At the r²SCAN level, InRbCs2F6 in R-3 (remark: without LO-TO splitting) shows a highest phonon wavenumber at q = 0 (without LO–TO splitting) of 495 cm⁻¹.